Calculated properties

* shorted metal/ZnO/metal structure ((0001)-oriented wurtzite film, Ru(0001) electrodes), 8 cation planes thick, hcp Ru strained to fit the film, abrupt single-domain model, planes counted from the interface that the polarization points away from: r²SCAN+rVV10 (remark: not checked against measurements) mean cation Bader charge in cation plane 1 1.25 e, mean cation Bader charge in cation plane 2 1.26 e, mean cation Bader charge in cation plane 3 1.27 e, mean cation Bader charge in cation plane 4 1.27 e, mean cation Bader charge in cation plane 5 1.27 e, mean cation Bader charge in cation plane 6 1.26 e
* ferroelectric LiTaO₃ (space group R3c), W_{Ta}: hybrid DFT (HSE06) (remark: this charge state isn't settled) distance from the W atom to its nearest neighbour, O (charge -2) 2.04 Å, displacement of the W atom from the lattice site (charge -2) 0.10 Å, distance from the W atom to its nearest neighbour, O (charge -3) 2.04 Å, displacement of the W atom from the lattice site (charge -3) 0.10 Å
* amorphous In-Zn-O with In:Zn = 1:2, Zn atom (neighbours O at 1.91, 1.95, 1.99 and 2.02 Å; nearest metal Zn at 2.91 Å; 2.35 Å from the defect) at interstitial H (charge 0; as H on metal; nearest metals Zn at 1.7 Å, In at 2.2 Å, Zn at 2.3 Å, Zn at 2.7 Å and In at 3.2 Å): HSE06 on r²SCAN geometries (remark: a learned potential made the glass; the structure isn't a minimum in HSE06; the isotropic part lacks core polarization; this form is never the stable one in HSE06) isotropic ⁶⁷Zn hyperfine coupling -9.4 MHz, principal ⁶⁷Zn hyperfine value (smallest in size) -7.6 MHz, principal ⁶⁷Zn hyperfine value (middle in size) -9.3 MHz, principal ⁶⁷Zn hyperfine value (largest in size) -11.3 MHz
* the aqueous oxidation of the Ge-H bond of GeH(GeH3)2-H (a cluster model of germanium) by H2O2 with H3O⁺, 3 further explicit waters, etchant at 1 mol/L, its parts already together, one-step oxidation: ωB97M-V/C-PCM//B3LYP-D4 (remark: this method missed its lab check; ωB97M-V's barriers for Ge and SiGe are far above those from measured etch rates) Gibbs energy barrier at 25 °C (largest rise from the reactants or any minimum reached first) 133.6 kJ/mol, log10 of the Eyring rate per bond in s⁻¹ (25 °C, 1 mol/L of preassociated etchant) -10.6
* reaction BeF(g) → Be(g) + F(g): r²SCAN-D4//ωB97X-D3(BJ) (remark: not checked against measurements) bond dissociation energy at 0 K 6.11 eV
* dangling bond on twofold Si-coordinated N with H added near the Si₂N₂O/Si(001) interface, z = 4.6 Å into amorphous Si₂N₂O, with z = 0 at interface 1: hybrid DFT (HSE06) (remark: one site in one model; shallow levels aren't counted; a lower structure may be missing) stable charge across the gap of Si 0.00 e
* polar orthorhombic (Pca21) Hf0.5Zr0.5O2 with Cr on 12.5% of the cation sites and compensating vacancies on 3.12% of the O sites, stress-free, one quasi-random Hf14Zr14Cr4O62 cell, single domain, axis 1 the long one and 3 along the polarization as counted from fluorite: r²SCAN+rVV10 (remark: not checked against measurements) elastic constant C11 321 GPa, elastic constant C22 372 GPa, elastic constant C33 342 GPa, elastic constant C23 121 GPa, elastic constant C13 93 GPa, elastic constant C12 133 GPa
* capacitor at V = 0 (film: wurtzite AlN (0001), both electrodes: TiN (111) with Ti termination), 8-cation-layer monodomain film, abrupt interfaces, NaCl-type TiN strained to match: r²SCAN+rVV10 (remark: not checked against measurements) out-of-plane polarization in the film's middle as a share of the bulk's 101 %
* As-doped Si₃Ge (P-4m2, 1.5×10²¹ cm⁻³, 12.5% of Ge sites substituted), ordered alloy supercell, periodic charge-neutral doping, pristine r2SCAN lattice constants, SOC not included: LAK on r²SCAN geometries (remark: not checked against measurements; the sampled k-points may miss some valleys) Fermi level above the conduction band edge (undoped host with as many electrons in jellium) 0.492 eV
* one Ga atom on free-standing monolayer 1H-MoS2 with a 21.8° tilt boundary of pentagons and heptagons, with S-S bonds, where it lands: r²SCAN+rVV10 Bader charge of Ga 0.67 e, shortest Ga-S distance 2.65 Å
* a free-standing (010) film of 6 cation layers cut from polar orthorhombic (Pca21) Hf0.5Zr0.5O2, polar axis c, Hf and Zr in alternate planes, with 1 H2O taken up on each face per 27 Å² cell: r²SCAN+rVV10 (remark: not checked against measurements; sensitive to the arrangement of H; the k-mesh can miss a band edge) ionisation energy (mean of both faces) 6.80 eV, electron affinity (mean of both faces) 2.33 eV, calculated band gap (counting any surface states) 4.5 eV
* CO2 adsorbed on bare β-Ga2O3(010), coverage 0.73 per nm², intact: rev-vdW-DF2//r²SCAN+rVV10 (remark: the surface is metastable, as it has a lower form) adsorption energy (negative if bound) -1.26 eV
* monoclinic HfO2 (space group P21/c), Si on Hf's site next to interstitial O, charge -1, spin 1/2, about C1 symmetry, nucleus: Hf with 7 O at 2.04 to 2.27 Å, 2.14 Å from the atom with the most spin: PBEsol on HSE06 geometries (remark: this charge is never the stable one; the isotropic part lacks core polarization) isotropic ¹⁷⁷Hf hyperfine coupling a -6.13 MHz, axial ¹⁷⁷Hf hyperfine coupling b (A∥ = a + 2b) -0.38 MHz
* an S vacancy with added 2 F near the interface of amorphous SiO2 on monolayer MoS2, 1.5 Å into the monolayer MoS2 from interface 1: HSE06+D3(BJ) (remark: one site in one model) net spin moment (charge state +2) 0.00 μB
* interstitial C near the interface of SiO2 on 4H-SiC(11-20), 0.8 Å into the amorphous SiO2 from interface 1, bonded to 1 C + 1 O at charge +2, bonded to 1 C + 1 O + 1 Si at charge 0: DFT (r2SCAN) (remark: one site in one model; shallow levels aren't counted) stable charge with the Fermi level at the VBM of 4H-SiC 2 e, stable charge with the Fermi level at the CBM of 4H-SiC 0.00 e
* coherent epitaxial W film on Ta(100): RPBE (remark: the same calculation in r2SCAN+rVV10 missed its lab check on wetting) energy per atom to add monolayer 1 from the unstrained bulk metal (negative if it wets) 0.63 eV, energy per atom to add monolayer 2 from the unstrained bulk metal 0.12 eV, energy per atom to add monolayer 3 from the unstrained bulk metal 0.25 eV, change in surface energy from the first monolayer, against the bulk metal 0.90 J/m², binding energy per atom of the first monolayer against free atoms (positive if bound) 7.03 eV, energy per atom to bury the first monolayer under the substrate's top layer -0.69 eV
* H atom elimination from ZnHI upon gas-phase electron capture to leave the ZnI⁻ anion: r²SCAN-D4//ωB97X-D3(BJ) (remark: not checked against measurements) thermochemical threshold energy at 0 K 0.98 eV
* NbAs (space group I41md), free-standing 1.18 nm thick (001) film, 8 atomic layers, unlike faces with the top one Nb-terminated, with 8.3 O atoms/nm² adsorbed in an ordered layer on the top face: DFT (r2SCAN) (remark: this method missed its lab check on elements' work functions) work function (mean of the top and bottom faces) 5.29 eV
* the gas-phase abstraction MoF5 + CH3 → MoF4 + CH3F: ωB97X-D3(BJ) activation entropy at 298 K and 1 bar (from separated reactants, triplet path) -125.2 J/(mol K), zero-point contribution to the activation enthalpy (from separated reactants, triplet path) 9.4 kJ/mol
* SiHClI⁺ formation from gas-phase SiH₂ClI (e⁻ + SiH₂ClI → SiHClI⁺ + H + 2e⁻): PBE0-D3(BJ)//ωB97X-D3(BJ) (remark: not checked against measurements) thermochemical threshold energy at 0 K 11.22 eV
* WS₂ monolayer supported on a polar α-In₂Se₃-like Ga₂S₃ monolayer, √3×√3 polar layer rotated 30° and strained to the 2×2 WS₂ lattice, octahedrally coordinated side toward the overlayer, polarization away from it: rev-vdW-DF2 with spin-orbit coupling (remark: not checked against measurements) valence band maximum relative to the vacuum above (at K in the supercell's folded zone) -5.733 eV, share of the valence band maximum on layer 1 from the bottom 0.00 %, share of the valence band maximum on layer 2 from the bottom 100 %, conduction band minimum relative to the vacuum above (at Γ in the supercell's folded zone) -5.376 eV, share of the conduction band minimum on layer 1 from the bottom 92 %, share of the conduction band minimum on layer 2 from the bottom 8 %
* Lu-rich antiphase boundary on (1 0 0) with displacement vector 1/2[1 -1 0] in L12 Al3Lu: r²SCAN + Landauer transport (remark: this method missed its lab check on pure metals' clean boundaries) specific resistance 2.62 fΩ m², mean electron reflection probability 60.1 %, Landauer conductance per area 0.2292 ×10¹⁵ S/m²
* a-InGaZnO₄ (cooling rate 270 K/ps), In atom (bonded to 5 O; to 6 O without the defect; 2.12 Å from the defect) at an O vacancy (charge +2; the missing O was bonded to 1 In, 1 Ga and 1 Zn; nearest metals Zn at 1.7 Å, In at 2.1 Å, Ga at 2.9 Å, Zn at 3.2 Å and Zn at 3.5 Å): HSE06 on r²SCAN geometries (remark: such values missed their lab check, which had only other elements; a learned potential made the glass; includes a lasting rearrangement of the glass) quadrupole coupling C_Q of ¹¹⁵In 181 MHz
* amorphous InGaZnO_x (In/Ga/Zn molar ratio 1/1/4), O atom (bonded to 1 Ga and 3 Zn; 3.44 Å from the defect) at an O vacancy (charge 0; the missing O was bonded to 4 Zn; nearest metals Zn at 1.7 Å, Zn at 1.9 Å, Zn at 1.9 Å, Zn at 3.0 Å and In at 3.4 Å): DFT (r2SCAN) (remark: not checked against measurements; a learned potential made the glass; with the core hole its sign may differ) initial-state O 1s binding-energy shift (relative to its element's mean in the defect-free film) -0.14 eV, initial-state O 1s binding-energy shift (relative to the same atom without the defect) 0.03 eV